DFT results

With DFT (r2SCAN), we obtain for MgPb₄S₂Se₃ (Immm) (remark: doubtful: the cell and its end members may not have kept one structure) an excess enthalpy over a mechanical mixture of Immm MgPb₄S₅ and Immm MgPb₄Se₅ of 10.85 meV per atom.